First-principles data

According to r²SCAN, Al₂CGe₂Sc₂ (I4/mmm) has a calculated band gap of 0.00 eV.
At the r²SCAN level, Ba₃WO₆ (barium tungsten oxide) (P1) shows an average QTAIM atomic volume of Ba of 22.9 Å3, an average QTAIM atomic volume of W of 8.7 Å3 and an average QTAIM atomic volume of O of 14.2 Å3.
According to r2SCAN+rVV10 shifted to the HSE06 gap, Cs₃Na₂CeBr₉ (cesium sodium cerium bromide) (P-3m1) has a refractive index for 589 nm light polarised normal to the c axis of 1.97 and a real part of the refractive index for E ∥ c at 589 nm of 2.16.
According to r²SCAN, Ti₅AlSb₂ (titanium aluminum antimonide) (I4/mcm) has an average QTAIM atomic volume of Ti of 13.0 Å3, an average QTAIM atomic volume of Al of 20.7 Å3 and an average QTAIM atomic volume of Sb of 28.5 Å3.
According to r2SCAN+rVV10, KPu₄S₈ (potassium plutonium sulfide) (C2/m) has a N(EF) including spin-orbit coupling of 0.66 per eV per atom.
Measurements on AgCrSnSe4 (phase not stated) find a density of 5.978 g/cm³ (calculated from X-ray cell). According to r²SCAN, AgCrSnSe4 (Imma) has a shear modulus μ of 24.3 GPa, an E of 64.9 GPa, a lateral contraction ratio ν of 0.33, a mass per unit volume of 5.91 g/cm3, a bulk modulus −V(∂P/∂V) of 64.9 GPa and an AU of 0.71.
At the r²SCAN level, Nb4GeB2As (P-6m2) shows an atomic volume of 14.9 Å^3/atom.
At the r2SCAN+rVV10 level, SrNiSb (strontium nickel antimonide) (P-6m2) shows a strontium 4d density of states at the Fermi energy per eV per strontium atom of 0.30, a nickel 3d density of states at the Fermi energy per eV per nickel atom of 1.00, an antimony 5s density of states at the Fermi energy per eV per antimony atom of 0.019 and an antimony 5p density of states at the Fermi energy per eV per antimony atom of 0.57.